compound  case  method  remark  result
gas-phase reaction La(NMe2)3 → La(NMe2)2 + NMe2  -  PBE0-D3(BJ)  not checked against measurements  bond dissociation enthalpy at 298 K 318.7 kJ mol⁻¹; entropy change of the reaction at 298 K and 1 bar 185 J/(mol K)
gas-phase reaction SnF4(C2H4) → SnF4 + C2H4  -  PBE0-D3(BJ)  not checked against measurements; a ligand is only loosely held  bond dissociation enthalpy at 298 K 33.7 kJ mol⁻¹; entropy change of the reaction at 298 K and 1 bar 121 J/(mol K)
gas-phase reaction Si(CH2Ph)(OMe)3 → Si(OMe)3 + CH2Ph  -  ωB97M(2)//PBE0-D3(BJ)  -  bond dissociation enthalpy at 298 K 361.8 kJ mol⁻¹
gas-phase reaction W(vtms)(CO)5 → W(CO)5 + SiMe3(vinyl)  vtms: vinyltrimethylsilane  r2SCAN-D4//PBE0-D3(BJ)  this method missed its lab check  bond dissociation enthalpy at 298 K 141.8 kJ mol⁻¹
gas-phase reaction Ti(MeCp)(OMe)3 → Ti(MeCp)(OMe)2 + OMe  -  ωB97M(2)//PBE0-D3(BJ)  not checked against measurements  bond dissociation enthalpy at 298 K 361.8 kJ mol⁻¹
the gas-phase reaction SiCl2(PH3) → SiCl2 + PH3  -  CCSD(T)//PBE0-D3(BJ)  not checked against measurements  bond dissociation enthalpy at 298 K 27.2 kJ mol⁻¹
gas-phase reaction BF3(py) → BF3 + pyridine  py: pyridine  ωB97M-V//PBE0-D3(BJ)  this method missed its lab check  bond dissociation enthalpy at 298 K 100.4 kJ mol⁻¹; Gibbs free energy change of the reaction at 298 K and 1 bar 56 kJ mol⁻¹; Gibbs free energy change of the reaction at 500 K and 1 bar 25 kJ mol⁻¹; Gibbs free energy change of the reaction at 700 K and 1 bar -5 kJ mol⁻¹
the gas-phase reaction Hf(OMe)4(C2H4) → Hf(OMe)4 + C2H4  -  ωB97M-V//PBE0-D3(BJ)  not checked against measurements; a ligand is only loosely held  bond dissociation enthalpy at 298 K 11.5 kJ mol⁻¹; Gibbs free energy change of the reaction at 298 K and 1 bar -19 kJ mol⁻¹; Gibbs free energy change of the reaction at 500 K and 1 bar -44 kJ mol⁻¹; Gibbs free energy change of the reaction at 700 K and 1 bar -68 kJ mol⁻¹
the gas-phase reaction AlMe3(thf) → AlMe3 + THF  thf: tetrahydrofuran  ωB97M-V//PBE0-D3(BJ)  this method missed its lab check  bond dissociation enthalpy at 298 K 95.4 kJ mol⁻¹; Gibbs free energy change of the reaction at 298 K and 1 bar 45 kJ mol⁻¹; Gibbs free energy change of the reaction at 500 K and 1 bar 11 kJ mol⁻¹; Gibbs free energy change of the reaction at 700 K and 1 bar -21 kJ mol⁻¹
gas-phase reaction GaMe2(OSiMe3) → GaMe2 + OSiMe3  -  CCSD(T)//PBE0-D3(BJ)  not checked against measurements  bond dissociation enthalpy at 298 K 486.1 kJ mol⁻¹
gas-phase reaction Zn(MeCp)2 → Zn(MeCp) + MeCp  -  PBE0-D3(BJ)  not checked against measurements  bond dissociation enthalpy at 298 K 234.2 kJ mol⁻¹; entropy change of the reaction at 298 K and 1 bar 185 J/(mol K)
gas-phase reaction P(vinyl)3 → P(vinyl)2 + vinyl  -  ωB97M(2)//PBE0-D3(BJ)  not checked against measurements  bond dissociation enthalpy at 298 K 316.1 kJ mol⁻¹
the gas-phase reaction SbH → Sb + H  -  ωB97M(2)//PBE0-D3(BJ)  -  bond dissociation enthalpy at 298 K 242.9 kJ mol⁻¹
gas-phase reaction WF6(NCMe) → WF6 + MeCN  NCMe: acetonitrile  ωB97M(2)//PBE0-D3(BJ)  this method missed its lab check; a ligand is only loosely held  bond dissociation enthalpy at 298 K 4.8 kJ mol⁻¹
the gas-phase reaction B(NMe2)2(OiPr) → B(NMe2)2 + OiPr  -  CCSD(T)//PBE0-D3(BJ)  not checked against measurements  bond dissociation enthalpy at 298 K 540.2 kJ mol⁻¹
gas-phase reaction Fe(vtms)(CO)4 → Fe(CO)4 + SiMe3(vinyl)  vtms: vinyltrimethylsilane  ωB97M-V//PBE0-D3(BJ)  this method missed its lab check; unsure, as CCSD(T) disagrees; a ground state's spin is unsure  bond dissociation enthalpy at 298 K 113.7 kJ mol⁻¹; Gibbs free energy change of the reaction at 298 K and 1 bar 49 kJ mol⁻¹; Gibbs free energy change of the reaction at 500 K and 1 bar 3 kJ mol⁻¹; Gibbs free energy change of the reaction at 700 K and 1 bar -41 kJ mol⁻¹